Computed values

Formula & Symmetry & System & Method & Remark & Result & lab value \\
\hline
ZnRb$_2$SiS$_4$ & I$\bar{4}$ & - & hybrid DFT (HSE06) & - & computed E$_{gap}$ 4.39 eV & - \\
Li$_3$CuO$_6$ & C2/m & - & DFT (PBE) & - & ρ$_{calc}$ 3.13 g/cm3; E$_{hull}$ (compound itself excluded from the hull) 53 meV atom⁻¹; cohesive energy per atom 3.70 eV atom⁻¹; density of states at the Fermi level 0.24 per eV per atom & - \\
L10 CoNi & P4/mmm & - & DFT (PBE) & - & max. atomic moment 1.77 Bohr magnetons; saturation magnetisation μ_0M_s 1.28 T; abs((N_↑ − N_↓)/(N_↑ + N_↓)) at E$_F$ 71 %; magnetic energy difference ΔE = E$_{other}$ − E$_{FM}$ (lowest-energy other order) 75 meV per magnetic atom & Co0.5Ni0.5 (alloy, fcc, Fm-3m): saturation moment per atom 1.173 μB (298 K); CoNi (Fm-3m): ordered moment 1.8 μB (for Co, neutron diffraction) \\
Co3Si & P63/mmc & - & DFT (PBE) & - & modulus of elasticity in shear 102 GPa; Young's modulus 270 GPa & - \\
Tc$_2$RbCsCl$_6$ & Fm$\bar{3}$m & - & DFT (r2SCAN) & - & enthalpy of formation -1.29 eV atom⁻¹ & - \\
double perovskite NbLuBa$_2$O$_6$ & - & - & DFT (r2SCAN) & - & cell volume per atom 14.8 Å³/atom & - \\
Zn$_2$Mn$_3$ & P4/mmm & - & DFT (r2SCAN) & the magnetic order is undecided & total magnetic moment per atom 0.77 μB/atom & - \\
Al$_3$NiSc$_3$Si$_2$ & P$\bar{6}$2m & - & DFT (r2SCAN) & - & cell volume per atom 16.4 Å³/atom & - \\
NiMgLiTeO$_6$ & P1 & double counting: following, kelvin: 600 & PBEsol+DMFT at 600 K & - & magnetic-ion contribution to the states at the poorer edge of that gap 47 % & - \\
Ca2CrSbO6 & P-31c & - & r2SCAN+U & - & enthalpy of formation -2.56 eV atom⁻¹ & - \\
CoGe (cobalt monogermanide) & Pnma & - & DFT (r2SCAN) & - & total magnetic moment per atom 0.00 μB/atom & - \\
PbTa$_2$O$_6$ (lead metatantalate) & P$\bar{3}$1m & - & DFT (r2SCAN) & - & ρ$_{calc}$ 8.44 g/cm3; E$_{hull}$ (compound itself excluded from the hull) 32 meV atom⁻¹; cohesive energy per atom 6.71 eV atom⁻¹ & - \\
AgAuS & C2/m & - & r2SCAN+rVV10 & - & cell volume per atom 19.9 Å³/atom & - \\
Co$_3$HgO$_6$ & C2/m & - & r2SCAN+U & - & cell volume per atom 11.4 Å³/atom & - \\
TiOS & Pmmn & - & DFT (PBE) & - & ρ$_{calc}$ 2.99 g/cm3; E$_{hull}$ (compound itself excluded from the hull) 88 meV atom⁻¹; cohesive energy per atom 5.91 eV atom⁻¹ & - \\
KLiMoO$_4$ (lithium potassium molybdate) & P6$_3$ & - & hybrid DFT (HSE06) & - & computed E$_g$^dir 6.06 eV & - \\
PbPt$_3$KS$_2$ & R$\bar{3}$m & - & r2SCAN+rVV10 & - & enthalpy of formation -0.48 eV atom⁻¹ & - \\
ThPbCl$_6$ & F222 & - & DFT (PBE) & - & ρ$_{calc}$ 2.34 g/cm3; E$_{hull}$ (compound itself excluded from the hull) 20 meV atom⁻¹; cohesive energy per atom 4.05 eV atom⁻¹ & - \\
ZrOS (zirconium oxysulfide) & P2$_1$3 & - & DFT (PBE) & - & modulus of elasticity in shear 52 GPa; Young's modulus 139 GPa & - \\
Zr$_3$ON$_3$Br & Cmcm & - & DFT (r2SCAN) & - & ρ$_{calc}$ 5.56 g/cm3; E$_{hull}$ (compound itself excluded from the hull) 32 meV atom⁻¹; cohesive energy per atom 6.64 eV atom⁻¹ & - \\
CoNiSr$_2$O$_6$ & C2/m & - & DFT (r2SCAN) & - & enthalpy of formation -1.94 eV atom⁻¹ & - \\
NaAgF3 & Pnma & - & DFT (r2SCAN) & - & total magnetic moment per atom 0.00 μB/atom & - \\
RhMnCuO$_4$ & Imma & - & DFT (r2SCAN) & - & total magnetic moment per atom 0.43 μB/atom & RhMnCuO4 (spinel, Fd-3m): saturation moment per atom 0.336 μB (4.2 K) \\
ZrCaAsN & R$\bar{3}$m & - & DFT (r2SCAN) & - & enthalpy of formation -1.38 eV atom⁻¹ & - \\